Calculated properties

With optPBE-vdW, we obtain for TaFeGa5 in P4/mmm (under biaxial strain of -0.75% in the (001) plane) (remark: doubtful: the k-mesh, or the interpolation on it, may be too coarse) a density of states within about 0.2 eV of the Fermi level of 0.489 states/eV per atom. With SCAN, we obtain for In4NPSb2 in R3m (under biaxial strain of +3% in the (0001) plane) a density of states within about 0.2 eV of the Fermi level of 0.122 states/eV per atom. Calculations on Y3ScGeBiSe2 in Pm (fixed Y3ScGeBiTe2 cell) with LDA yield a density of states within about 0.2 eV of the Fermi level of 0.351 states/eV per atom. Measurements on MnS (wurtzite, P63mc) at ambient pressure find an ordered moment of 5 μB (for Mn). Calculations on gamma-MnS in P63mc (at 1.5 GPa) with BLYP (remark: not the ground state) yield a density of states within about 0.2 eV of the Fermi level of 0.250 states/eV per atom, a mean Fermi velocity of 1.227 10⁵ m/s, a spin polarisation near the Fermi level of -69.75 % and a largest spin moment on one atom of 4.227 μB. With r2SCAN+D3(BJ), we obtain for Zr2I4BrCl in Pm (at 6 GPa) a density of states within about 0.2 eV of the Fermi level of 0.352 states/eV per atom. Calculations on Fe3Si2 in R-3m with OFR2 yield a density of states within about 0.2 eV of the Fermi level of 0.538 states/eV per atom, a spin polarisation near the Fermi level of -67.10 % and a largest spin moment on one atom of 1.702 μB. Calculations on Hf6C in P-31m with HSE06 yield a density of states within about 0.2 eV of the Fermi level of 0.384 states/eV per atom. With PBEsol+D3(BJ)+SOC, we obtain for delta-AuSn in P6_3/mmc (uniaxially strained by +1.5% along [0001], zero transverse strain) a density of states within about 0.2 eV of the Fermi level of 0.355 states/eV per atom and a mean Fermi velocity of 10.68 10⁵ m/s.